Computed values

tetragonal ZnAl3 (I4/mmm) was studied in DFT (LDA), where its wavenumber of the lowest-lying optical phonon at the Brillouin zone centre (negative if imaginary) equals 132.8 cm^-1.

orthorhombic Sc4Se3SCl4 (Fmm2) was studied in SevenNet-l3i5+D3(BJ) (machine-learned potential), where its atomic volume equals 23.7 A^3/atom.

hexagonal AuIrO2 (P63/mmc) was studied in DFT-r2SCAN, where its conduction-band effective mass equals 0.62 m0.

Within r2SCAN+rVV10+SOC, tetragonal Y3ZnAl2 (P4/mmm) is found to have a formation energy from the elements of -0.46 eV per atom.